DFT results

HfZrTaSe₆ (hafnium zirconium tantalum selenide), 2D slab by r2SCAN-L => workfunction 4.94 eV
NaKTeBr₆ (112̄0) (space group #149), 3.7 Å slab by r2SCAN+rVV10 => workfunction 6.36 eV
La₃ZnN (lanthanum zinc nitride) (space group #167), (112̄0) facet, 3.5 Å slab by GGA-PBEsol => workfunction 2.70 eV
Sc₂SnN (scandium tin nitride) (space group #166), (112̄0) facet, 9.8 Å slab by TASK => workfunction 2.33 eV
intermetallic CaY₃ (0001) (space group #194), 11.4 Å slab by GGA-PBEsol => workfunction 3.18 eV
vanadium digermanide (112̄0) (space group #180), 8.7 Å slab by GGA-PBEsol => workfunction 4.28 eV
ScMoO2 (space group R-3m), (11-20) surface, 10.6 Å film by GAM => workfunction 2.33 eV
intermetallic AgSnBi (100) (space group #107), 8.4 Å slab by HSE06 hybrid DFT => workfunction 4.15 eV
intermetallic Au₃Ga₂Al, (001) thin film, t_film ≈ 10 Å, surface ∥ parent {001}_tet, Ag replacing the outermost Au by HSE12 (remark: doubtful) => workfunction 3.53 eV
intermetallic Ta₄FeCo (100) (space group #97), 9.0 Å slab by HISS => workfunction 3.37 eV
intermetallic V₇Co (100) (space group #139), 10.3 Å slab by r2SCAN meta-GGA => workfunction 4.78 eV
intermetallic Cu₃Sn (101̄0) (space group #194), 9.5 Å slab by HSE06 hybrid DFT (remark: doubtful: the k-mesh, or the interpolation on it, may be too coarse) => workfunction 4.30 eV